When IrPtTaV (space group Pmmm) is calculated with DFT-r2SCAN, the reflectance at a wavelength of 450 nm is 55 %, the reflectance at a wavelength of 550 nm is 56 %, the reflectance at a wavelength of 633 nm is 54 % and the reflectance at a wavelength of 650 nm is 55 %.

When AgCuTiZn (space group F-43m) is calculated with DFT-r2SCAN, the N_3d(EF) of Ti in states/(eV·Ti atom) is 1.22, the N_3d(EF) of Cu in states/(eV·Cu atom) is 0.12, the N_4d(EF) of Ag in states/(eV·Ag atom) is 0.061 and the N_3d(EF) of Zn in states/(eV·Zn atom) is 0.009.

We ran DFT-HSE06 on C8H18N4O3 (space group C2/c) and found that its computed VBM–CBM gap is 6.26 eV.

When MgRh2V (space group P4/mmm) is calculated with DFT-r2SCAN, the resistivity–mean free path product along the worst axis is 20.8 ×10⁻¹⁶ Ω m².

We ran r²SCAN+rVV10 on KNaSe5 (space group Cm) and found that its volume per atom is 26.7 A^3/atom.

When LiAcNbN3 (space group C2/c) is calculated with DFT-r2SCAN, the me* at 9° from [101] is 0.32 m0, the me* at 9° from [10−1] is 0.68 m0 and the electron effective mass along [010] is 0.87 m0.

We ran DFT-r2SCAN on CoNiS4V (space group Imma) and found that its volume per atom is 15.4 A^3/atom.

When CaPdPtGa5 (space group Imm2) is calculated with DFT-r2SCAN (remark: metallic, and in good metals electrons carry most of the heat), the ratio of bulk to shear moduli (K/G) is 2.53, the compressional wave velocity is 4.16 km/s, the transverse elastic wave velocity vt is 2.12 km/s, the mean sound velocity vm is 2.37 km/s, the θ_Debye is 269 K and the glass limit of κ_lat is 0.68 W m⁻¹ K⁻¹.

When CuSc3Sn3 (space group C2/m) is calculated with DFT-r2SCAN, the N_3d(EF) of Sc in states/(eV·Sc atom) is 0.95, the N_3d(EF) of Cu in states/(eV·Cu atom) is 0.10, the N_5s(EF) of Sn in states/(eV·Sn atom) is 0.014 and the N_5p(EF) of Sn in states/(eV·Sn atom) is 0.23.

We ran DFT-r2SCAN on BaCu2Ga (space group P6_3/mmc) and found that its resistivity–mean free path product along the worst axis is 55.9 ×10⁻¹⁶ Ω m².

We ran DFT-r2SCAN on Pd4Si2Y (space group P4_2/mnm) and found that its Y 4d orbital occupancy per atom is 2.0, its occupied Y 4d band centre relative to EF is -2.86 eV, its Pd 4d orbital occupancy per atom is 9.3, its occupied Pd 4d band centre relative to EF is -3.64 eV, its Si 3p orbital occupancy per atom is 2.8 and its occupied Si 3p band centre relative to EF is -3.95 eV.

We ran r²SCAN+rVV10 on K2LaBiTe4 (space group P2/m) and found that its electron effective mass along [010] is 0.16 m0, its effective mass of electrons at an angle of 7° to the crystallographic a axis is 0.41 m0 and its effective mass of electrons at an angle of 7° to the normal of the ab plane is 0.89 m0.